First-principles data

[rev-vdW-DF2] reaction Ru(cymene)(chd)* → Ru(chd)* + cymene* on Ru(10-15) precovered with 5.9 O per nm², 1.69 nm² cell, chd: 1,3-cyclohexadiene, cymene: p-cymene (remark: this method missed its lab check on clean surfaces' barriers; the layer rearranges into a higher form than its reference, and a lower one may exist; an adsorbate's ring lies on the surface, and has nearly left its metal; an adsorbed state may be short-lived; it may split as it lands; the barrier may be far too high, as the path may not begin at the reactant's lowest pose; the search may have missed a lower arrangement of the layer; the path may rise further; only an estimate, as no saddle converged): activation barrier from the adsorbed reactant = 0.69 eV
[optB88-vdW//rev-vdW-DF2] reaction Rh(C2H4)2(acac)* → Rh(C2H4)2* + acac* on Rh(111) precovered with 6.4 CH3 per nm², 1.57 nm² cell, acac: acetylacetonate (remark: the same calculation in rev-vdW-DF2 missed its lab check on clean surfaces' barriers; the barrier may be too high, as the path starts above the reactants' lowest state; the saddle is mainly another motion than the bond's breaking): activation barrier from the adsorbed reactant = 1.75 eV, energy of the transition state relative to the gas-phase reactant = 0.45 eV